DFT results

According to r²SCAN+rVV10, the reaction C2H4(g) → C2H4* (addition to dangling bonds; one C atom bonds to each site) at the two atoms of one dimer (bare Si and bare Si) on (001)-oriented Si with an otherwise Cl-saturated 2×1 surface reconstruction (slab area 2.36 nm² per cell) has a length of the new C-Si bond in the product (shorter of two) of 1.93 Å and a length of the new C-Si bond in the product (longer of two) of 1.93 Å.